DFT results

Q: What does r2SCAN meta-GGA give for KMgVO4 (R-3)?
A: The energy of formation is -2.71 eV per atom.

Q: What does r2SCAN meta-GGA give for orthorhombic RbMnCoH₅ (Imma)?
A: The energy of formation is -0.03 eV per atom.

Q: What does r2SCAN meta-GGA give for monoclinic Na₂SnS₃ (P2₁)?
A: The energy of formation is -0.96 eV per atom.

Task: estimate the r²SCAN+rVV10 result for triclinic LiH₅TeO₆ (P1).
Answer: energy of formation -1.24 eV per atom

Q: What does DFT (PBE) give for orthorhombic Ba₃Cr₄Mn₂As₆ (Immm)?
A: The energy of formation is -0.56 eV per atom.

Q: What does r2SCAN meta-GGA give for cubic antiperovskite K₃OCl?
A: The energy of formation is -1.56 eV per atom.

Task: estimate the r2SCAN meta-GGA result for cubic RhPtZn₂ (Fm3̄m).
Answer: energy of formation -0.58 eV per atom

Task: estimate the r²SCAN+U result for EuCr2O4 (P21/m).
Answer: energy of formation -2.65 eV per atom

Q: What does PBE0 give for RaHfF6 (Fm-3m)?
A: The energy of formation is -4.01 eV per atom.

Task: estimate the r²SCAN+U result for monoclinic AgMn(SO₄)₂ (C2/m).
Answer: energy of formation -1.50 eV per atom

Q: What does vdW-DF-cx give for tetragonal LiCu₂TaSe₄ (I4̄2m)?
A: The energy of formation is -0.61 eV per atom.

In experiments on ZrO2 (phase not stated), the formation enthalpy is -258.2 kcal/mol (298 K).
Q: What does DFT (PBE) give for ZrO2 (I4/mmm)?
A: The energy of formation is -2.52 eV per atom.

Task: estimate the r2SCAN meta-GGA result for Li2FeAuAs2 (P-4m2).
Answer: energy of formation -0.41 eV per atom

Task: estimate the r2SCAN meta-GGA result for orthorhombic Co₃Se₂S (Cmme).
Answer: energy of formation -0.26 eV per atom

Q: What does HSEsol give for hexagonal LiScBr₃ (P6̄c2)?
A: The energy of formation is -1.68 eV per atom.

As measured, AsI3 (D0_5, trigonal, R-3) has a formation enthalpy of -58.2 kJ/mol (298 K).
Task: estimate the r²SCAN+rVV10 result for AsI3 (Pnma).
Answer: energy of formation -0.17 eV per atom